calcium dodecaboride (CaB₁₂) (Fm-3m, cubic) was studied in PBE, where its net moment equals 0.0 μB/atom. Ni₂TiGe (Fm-3m, cubic) was studied in r²SCAN, where its net moment equals 0.0 μB/atom. LaY₃S₆ (P2₁/m, monoclinic) was studied in r²SCAN, where its net moment equals 0.0 μB/atom. Within r²SCAN+U, Li₂Fe₃RuO₈ (P6₃mc, hexagonal) is found to have a net moment of 0.9 μB/atom. Within r²SCAN, NaLiTcO₄ (Imma, orthorhombic) is found to have a net moment of 0.1 μB/atom. Within r²SCAN, orthorhombic potassium fluoborate is found to have a net moment of 0.0 μB/atom. Within r²SCAN+U, Na₂Fe₂MoO₅ (P2₁, monoclinic) is found to have a net moment of 0.0 μB/atom. Within r²SCAN, NaAl₂F₇ (I4/mmm, tetragonal) is found to have a net moment of 0.0 μB/atom.